r2SCAN+rVV10 run on free-standing (111) slab of monoclinic (P21/c) Hf0.5Zr0.5O2 with 6 cation layers, Hf and Zr in alternate planes, bare, doped with 2 Y for Hf and 1 O vacancy per 49 Å² cell, dopants in the second cation layer (remark: not checked against measurements) finished: dopant-induced mean bond-vector change of cation layer 1 (layers counted from the face near the dopants) = 0.44 Å, dopant-induced mean bond-vector change of cation layer 2 (layers counted from the face near the dopants) = 0.37 Å, dopant-induced mean bond-vector change of cation layer 3 (layers counted from the face near the dopants) = 0.16 Å, dopant-induced mean bond-vector change of cation layer 4 (layers counted from the face near the dopants) = 0.08 Å, dopant-induced mean bond-vector change of cation layer 5 (layers counted from the face near the dopants) = 0.03 Å, dopant-induced mean bond-vector change of cation layer 6 (layers counted from the face near the dopants) = 0.02 Å
r2SCAN+rVV10 run on free-standing (-111) slab of monoclinic (P21/c) Hf0.5Zr0.5O2 with 6 cation layers, Hf and Zr in alternate planes, with 2 H2O taken up on each face, doped with 1 La for Hf and 1 interstitial H per 44 Å² cell, dopants in the middle layers (remark: not checked against measurements; sensitive to the arrangement of H) finished: mean doping-induced bond-vector change in cation layer 1 from the face with the higher pre-doping vacuum level = 0.08 Å, mean doping-induced bond-vector change in cation layer 2 from the face with the higher pre-doping vacuum level = 0.15 Å, mean doping-induced bond-vector change in cation layer 3 from the face with the higher pre-doping vacuum level = 0.26 Å, mean doping-induced bond-vector change in cation layer 4 from the face with the higher pre-doping vacuum level = 0.08 Å, mean doping-induced bond-vector change in cation layer 5 from the face with the higher pre-doping vacuum level = 0.03 Å, mean doping-induced bond-vector change in cation layer 6 from the face with the higher pre-doping vacuum level = 0.02 Å
r2SCAN+rVV10 run on a free-standing (100) film of 6 cation layers cut from polar orthorhombic (Pca21) Hf0.5Zr0.5O2, polar axis c, Hf and Zr in alternate planes, 1×2 cell, bare, doped with 2 Gd for Hf and 1 O vacancy per 51 Å² cell, dopants in the outermost cation layer at the face with the lower vacuum level before doping (remark: not checked against measurements; the doped film is only metastable) finished: mean doping-induced bond-vector change in cation layer 1 from the face with the higher pre-doping vacuum level = 0.01 Å, mean doping-induced bond-vector change in cation layer 2 from the face with the higher pre-doping vacuum level = 0.02 Å, mean doping-induced bond-vector change in cation layer 3 from the face with the higher pre-doping vacuum level = 0.04 Å, mean doping-induced bond-vector change in cation layer 4 from the face with the higher pre-doping vacuum level = 0.14 Å, mean doping-induced bond-vector change in cation layer 5 from the face with the higher pre-doping vacuum level = 0.41 Å, mean doping-induced bond-vector change in cation layer 6 from the face with the higher pre-doping vacuum level = 0.80 Å
r2SCAN+rVV10 run on free-standing (001) slab of monoclinic (P21/c) ZrO2 with 6 cation layers, 2×1 cell, bare, doped with 2 Ga for Zr and 1 O vacancy per 54 Å² cell, dopants in the outermost cation layer (remark: not checked against measurements) finished: dopant-induced mean bond-vector change of cation layer 1 (layers counted from the face near the dopants) = 0.44 Å, dopant-induced mean bond-vector change of cation layer 2 (layers counted from the face near the dopants) = 0.21 Å, dopant-induced mean bond-vector change of cation layer 3 (layers counted from the face near the dopants) = 0.06 Å, dopant-induced mean bond-vector change of cation layer 4 (layers counted from the face near the dopants) = 0.02 Å, dopant-induced mean bond-vector change of cation layer 5 (layers counted from the face near the dopants) = 0.01 Å, dopant-induced mean bond-vector change of cation layer 6 (layers counted from the face near the dopants) = 0.01 Å